| compound | symmetry | system | theory | remark | ionization energy [eV] | observed |
|---|---|---|---|---|---|---|
| Si2CGe | No. 156 | (11-20) slab, 6.8-Å-thick slab | PBEsol | - | 4.5 | - |
| ordered In0.4Ga0.2Al0.4As | No. 160 | (11-20) slab, 8.3-Å-thick slab | PBEsol | - | 5.1 | - |
| aluminium niobate | No. 60 | (010) slab, 16.9-Å-thick slab | revPBE | - | 6.5 | - |
| LiGaO2 | Pna21 | (100) surface, 5.4 Å film | PW91 | - | 6.0 | - |
| Sn2SiGe3 | P3m1 | (11-20) surface, 8.5 Å film, hydrogen-capped | WC | - | 4.5 | - |
| AlTaO4 | P2/c | (001) surface, 4.9 Å film | HSE06@PBE | - | 8.0 | - |
| Zn2Sn2GeO8 | No. 12 | (100) slab, 10.4-Å-thick slab | PBEsol | - | 7.3 | - |
| GaAlAsBi | No. 160 | (11-20) slab, 10.8-Å-thick slab | PBE+D3(BJ) | - | 4.4 | - |
| wurtzite indium(III) nitride | No. 186 | (10-10) slab, 9.2-Å-thick slab | PBE+D3 | - | 5.1 | - |
| SrAgAs | No. 194 | (11-20) slab, 8.9-Å-thick slab | LDA | - | 3.9 | - |
| MoSSe | No. 6 | two-dimensional structure, number of layers: 2 | LDA | doubtful | 5.3 | - |
| chalcopyrite magnesium silicon nitride | No. 122 | (110) slab, 6.5-Å-thick slab | HSE06@PBE | - | 6.1 | - |
| In3NAsSb | No. 156 | (11-20) slab, 4.2-Å-thick slab | PBEsol | - | 5.2 | - |
| HgMg3S2Se2 | P3m1 | (11-20) surface, 4.1 Å film | r2SCAN+D3(BJ) | - | 6.3 | - |
| In2GaP2As | No. 44 | (010) slab, 6.2-Å-thick slab | PBE+D3(BJ) | - | 5.0 | - |
| GeSn2S3Se3 | Cm | sheet, 2 layers | r2SCAN | doubtful | 6.0 | - |
| orthorhombic zinc silicon nitride | - | (100) slab, 10.5-Å-thick slab | HSE06@PBE | - | 6.5 | - |
| ZrSSe | No. 156 | two-dimensional structure, number of layers: 3 | HSE06@PBE | doubtful | 6.2 | - |
| ordered Cd0.4Zn0.6S0.6Se0.4 | No. 160 | (11-20) slab, 8.0-Å-thick slab | HSE06 | - | 6.6 | - |
| CdZn2SSe2 | No. 8 | (010) slab, 4.1-Å-thick slab | HSE06@PBE | - | 6.6 | - |
| K4PtPd | No. 166 | (11-20) slab, 8.0-Å-thick slab | HSE06@PBE | - | 3.3 | - |
| CuPt-ordered GaP0.5As0.5 | No. 160 | (11-20) slab, 5.8-Å-thick slab | PBE | - | 5.2 | - |
| ordered Ba3Si0.5Ge0.5I2 | No. 43 | (010) slab, 7.1-Å-thick slab | HSE06@PBE | - | 2.8 | - |
| CsCl-type cesium auride | - | (110) slab, 15.5-Å-thick slab | r2SCAN+D4 | - | 3.9 | CsAu (Pm-3m): ionisation energy 4 eV (photoemission threshold) |